r²SCAN+rVV10 run on LiCl(100) on a MgNb2O6(110) substrate finished: work of separation = 0.595 J/m2, shortest nearest-neighbor distance across the interface = 1.90 Å, dipole potential step across the interface = 0.164 eV
r²SCAN+rVV10 run on triclinic HfZrO4(001) [baddeleyite (001)] on a 4H SiC(11-20) substrate finished: work of separation = 3.67 J/m2, shortest nearest-neighbor distance across the interface = 1.66 Å, dipole potential step across the interface = -0.896 eV
r²SCAN+rVV10 run on FeRh(100) on a CaO(100) substrate (remark: this method failed a lab check: work of separation) finished: work of separation = 1.10 J/m2
r²SCAN+rVV10 run on P63/mmc Ru(10-10) on Cmc21 SrBi2Ta2O9(110) (remark: this method failed a lab check: work of separation) finished: work of separation = 1.60 J/m2
r²SCAN+rVV10 run on Fm-3m Ac(111) on Fm-3m LiCl(100), fit 2 (remark: this method failed a lab check: work of separation) finished: work of separation = 0.374 J/m2
r²SCAN+rVV10 run on Rh(001) on TiN(001) (rock salt structure) finished: work of separation = 3.36 J/m2, metal–substrate work of adhesion Wa (not exceeding 2σ_metal) = 3.36 J/m2, equilibrium wetting angle θeq = 84.7 degrees, interlayer distance at the interface = 2.02 Å
r²SCAN+rVV10 run on MoC(10-10) on a SnO2(110) substrate (remark: this method failed a lab check: work of separation) finished: work of separation = 1.61 J/m2
r²SCAN+rVV10 run on RbF(100) on a PbSe(100) substrate finished: work of separation = 0.281 J/m2, shortest nearest-neighbor distance across the interface = 2.48 Å, dipole potential step across the interface = -1.29 eV